We ran r2SCAN on Gd2HfO5 (Cmcm) and found that its gain of a spin spiral over the lowest collinear order is 0.0 meV per magnetic atom, its angle from collinear of the spiral's nearest spins that turn is 0.00 ° and its twist of the spin spiral is 0 ° per nm.